{"formula": "underdense amorphous InGaZnO4 of density 5.53 g/cm³", "case": "24 Ga atoms, quenched, defect-free, sample ID 1", "xc": "r2SCAN", "remark": "not checked against measurements; a learned potential made the glass", "rms deviation of per-atom initial-state Ga 1s shifts from their mean [eV]": 0.26, "minimum initial-state Ga 1s binding energy shift relative to the mean [eV]": -0.69, "maximum ΔEB(Ga 1s) (initial-state, relative to the atoms' mean) [eV]": 0.45}
{"formula": "amorphous In-Ga oxide (In:Ga = 1:2)", "case": "48 Ga atoms, defect-free, quenched sample 2", "xc": "r2SCAN", "remark": "not checked against measurements; a learned potential made the glass", "rms deviation of per-atom initial-state Ga 1s shifts from their mean [eV]": 0.22, "minimum initial-state Ga 1s binding energy shift relative to the mean [eV]": -0.43, "maximum ΔEB(Ga 1s) (initial-state, relative to the atoms' mean) [eV]": 0.55}